Computed values

[r2SCAN+rVV10] unpassivated Si0.5Ge0.5(100), p(2×2) buckled-dimer reconstruction, etch step SF6(g) → 2 F (each on 1 Si) + SF4 (on 1 Ge), where the SF4 is held only through its F, with no bond from its S to the surface (SF6 breaking its S-F bond), periodic slab with a lateral area of 1.22 nm² (remark: not checked against measurements; one random arrangement of the alloy): adsorption energy of the pre-reaction complex (negative if exothermic) = -0.27 eV, E_rxn (product minus isolated reactants) = -4.86 eV